According to r2SCAN+rVV10, La2MgPtSe5 in P21/c, no. 14 has an enthalpy of formation of -1.65 eV/atom.
According to r2SCAN, K2Pt3TiCl12 in P-1, no. 2 has an enthalpy of formation of -1.28 eV/atom.